Ti4CoNiAl5 (space group Pm), (010)-plane biaxial strain: -2% / CHGNet 0.3.0 (machine-learned potential) / E(ε) − E(0): 4.594 meV per atom / ⟨σ_∥⟩ (tension positive): -2.221 GPa